DFT results

crystal & system & functional & remark & adsorption energy before reaction (negative if bound) [eV] & reaction energy (from the separated reactants to the separated products) [eV] & reaction energy (from the separated reactants to the separated products, at the best site found) [eV] & reaction energy (from the separated reactants to the adsorbed products, before desorption) [eV] & desorption energy of the gaseous product [eV] \\
\hline
α-cristobalite SiO$_{2}$(101) terminated by 4.9 non-geminal single silanol groups per nm² & reaction O-V(NEtMe)3* + H2O → O-V(NEtMe)2(OH)* + HNEtMe (co-reactant's ligand exchange; following O-H* + V(NEtMe)4 → O-V(NEtMe)3* + HNEtMe; the grafted V is bonded to one O of the surface), slab model with a 1.63 nm² lateral cell & ωB97M-V//r2SCAN+rVV10 & not checked against measurements & -0.59 & -0.12 & -0.39 & -0.76 & 0.64 \\